Simulation summary

Bi₄S₄I₃Cl (#156) by HSEsol (remark: doubtful: it includes the strain energy of another functional's geometry) -> mixing enthalpy with respect to P3m1 BiSCl and P3m1 BiSI 0.308 meV atom⁻¹
Cu₃AsTe₂Se₂ (#5) by PBEsol -> cell volume per atom 23 Å³ per atom
Al₃In₂P₅ (#119), at p = 2 GPa by PET-MAD-S 1.6 (machine-learned potential) -> lowest q = 0 optical phonon frequency ν_opt (minus sign if imaginary) 59.72 cm-1
Al₂Ga₂PN₃ (#156) by HSE06 -> DOS near EF (about ±0.2 eV) 0.039 states/eV per atom
AlGa₃N₂P₂ (#35) by PET-OMAD-S (machine-learned potential) -> E_form -0.4 eV per atom
GaNb₂C MAX phase (#194) by MACE-MPA-0 (machine-learned potential) -> lowest q = 0 optical phonon frequency ν_opt (minus sign if imaginary) 79.14 cm-1
Au₂RbCsSe₂ (#38) by HSE06 -> unit cell dimension a 7.112 Å, unit cell dimension b 7.128 Å, unit-cell parameter c 8.678 Å, crystal density 5.815 g cm⁻³, average nearest-neighbor distance ⟨dNN⟩ 2.816 Å, average distance from Rb to its 13 nearest neighbors 3.933 Å
Hf4ZnP (I422) by HSE06 -> calculated band gap 0.0 eV
AlMg₂NaS₄ (#121) by TASK -> calculated band gap 5.5 eV
K6B2Sb2AsP (P1) by HSE06 (remark: doubtful: it includes the strain energy of another functional's geometry) -> mixing enthalpy with respect to P1 K₆B₂AsP₃ and P1 K₆B₂Sb₃As -3.555 meV atom⁻¹
Cd₄Mg₂SeTe₅ (#156) by r2SCAN+rVV10+SOC (remark: doubtful: it includes the strain energy of another functional's geometry) -> E_form -0.7 eV per atom
Al5P3As2 (Imm2), at 4 GPa by HSE06 -> calculated band gap 2.0 eV